Simulation summary

Q: What does r2SCAN+rVV10 give for MgRu2Y3 (space group P4/mmm)?
A: The transport spin polarization (negative if minority spins dominate) is 0.0 %, the vF (rms) is 5.33 10⁵ m/s, the smallest unscreened plasma frequency for any polarisation direction is 4.34 eV, the ρλ product is 14.6 10⁻¹⁶ Ω m², the ρ × λ (best axis) is 14.4 10⁻¹⁶ Ω m² and the ρλ along the worst axis is 14.8 10⁻¹⁶ Ω m².

Q: What does r2SCAN+rVV10 give for Ca2Pb (space group P63/mmc)?
A: The flat-surface solar absorptance is 51 %, the quasi-static Q_LSPR (−ε1/ε2) at 300 nm is 0.46 and the median-to-maximum ratio of the plasma frequencies along the three principal axes is 0.92.